When Fe substituting for Bi (site 3 of 4) in Bi2Te (space group P-3m1) (1 in 24) is calculated with GGA-PBE, the lattice parameter a is 4.527 angstrom, the lattice parameter c is 23.44 angstrom, the doped-site bond distance d_avg, averaged over the 6 nearest neighbours is 2.826 angstrom and the ΔV_atom/V_atom is -2.587 %.
When Mg4Cd4S4TeSe3 (space group Imm2) is calculated with r2SCAN+rVV10, the harmonic mean of the directional hole effective masses is 0.446 m_0.
We ran GGA-PBEsol on indium incorporated on the germanium sublattice in SnGeSi2O8 (space group Cmmm) (1 in 4) and found that its energy of substitution is 2.69 eV.
We ran GGA-PBEsol on a neutral hafnium antisite on the zirconium site in HfZrN2 (space group P4/mmm) (32-atom cell) and found that its density of states N(E) averaged over approximately EF ± 0.4 eV is 0.298 states/eV per atom.
When PbSi2C3 (space group P63mc) is calculated with HSE06+D3(BJ), the calculated largest eigenvalue gap in the neighborhood of the Fermi level is 1.218 eV and the calculated energy gap between occupied and unoccupied states is 1.218 eV.
We ran GGA-PBEsol on the rutile TiO2(100) surface (space group P42/mnm) (11.5 Å film) and found that its E_vac − E_CBM is 5.52 eV. When TiO2 (rutile, P42/mnm) is measured, the electron affinity is 4 eV.
When In substituting for Mg (next to 10 Mg and 2 Pb) in Mg5Pb (space group P-62m) (1 in 30) is calculated with PET-OMAD-S (machine-learned potential), the energy of substitution is -0.17 eV.
We ran GGA-PBE on a neutral vacancy on the aluminum sublattice (site 2 of 2) in SnAl2PbO6 (space group R3) (40-atom cell, from the pure elements) (remark: doubtful) and found that its energy of formation is 6.73 eV.